DFT results

* the reaction CH2CHCHCH2O* + O* → CH2CHCCH2O* + OH* on Ru(10-11): rev-vdW-DF2 C–H distance in the transition state, breaking bond 1.44 Å, length of the forming H-O bond in the transition state 1.37 Å, rigid-slab imaginary frequency at the first-order saddle point, given as a positive number 1520 cm⁻¹, Q_ads^TS (Bader, net) -1.61 e, zero-point vibrational energy correction to the forward reaction barrier -0.13 eV